Calculations on an O atom (bonded to 2 In and 1 Ga; 3.07 Å from the defect) at interstitial H (charge -1; as H on metal; nearest metals In at 1.7 Å, Zn at 2.5 Å, Ga at 2.7 Å, Ga at 2.7 Å and Ga at 3.6 Å) in amorphous InGaZnO4 (cooled at 3 K/ps) with DFT-r2SCAN (remark: such values missed their lab check; a learned potential made the glass; usually not the lowest form at this charge; includes a lasting rearrangement of the glass) yield a C_Q (e²qQ/h) of ¹⁷O of 4.87 MHz and an EFG asymmetry parameter η of 0.71.